{"compound": "Hf2Sn", "space_group": "I4/mmm", "method": "hybrid DFT (HSE06)", "remark": "doubtful: it includes the strain energy of another functional's geometry", "heat of formation [eV per atom]": -0.4}
{"compound": "ReTa2V3", "space_group": "R-3m", "method": "DFT (LDA)", "theoretical bandgap [eV]": 0.0}